DFT results

formula & space group & case & theory & remark & maximum zone-center phonon frequency (no LO-TO splitting) [cm^-1] \\
\hline
C15 NbCo2 & Fd-3m & +3% uniaxial strain along [111] & PBEsol & without LO-TO splitting & 362 \\
LiGaSi$_{2}$O$_{6}$ & No. 21 & - & PBEsol & without LO-TO splitting & 1143 \\